Computed values

formula  system  method  remark  A_iso(¹⁷⁷Hf) [MHz]  axial part (A∥ − A_iso)/2 of the ¹⁷⁷Hf hyperfine tensor [MHz]
baddeleyite-type hafnia  Cuᵢ-N(O) pair, charge +1, spin 1/2, on the O site with 3 Hf at a mean 2.08 Å, about C1 symmetry, nucleus: Hf with 6 O at 2.05 to 2.23 Å and 1 N at 2.14 Å, 2.9 Å from the atom with the most spin  PBEsol on HSE06 geometries  hardly checked against measurements for such a metal; the isotropic part lacks core polarization  -6.08  -0.18